Calculated properties

We ran hybrid DFT (HSE06) on a substitutional Mn impurity at the Al site (Mn(Al)) in alpha-aluminum oxide (charge 0, spin 2, about C1 symmetry, nucleus: O with 3 Al at 1.87 to 2.00 Å and 1 Mn at 1.88 Å, 1.88 Å from the atom with the most spin) and found that its principal ¹⁷O hyperfine value (smallest in size) is 0.08 MHz, its principal ¹⁷O hyperfine value (middle in size) is -1.16 MHz, its principal ¹⁷O hyperfine value (largest in size) is 6.25 MHz and its core-polarization part of the isotropic ¹⁷O hyperfine coupling is -0.21 MHz.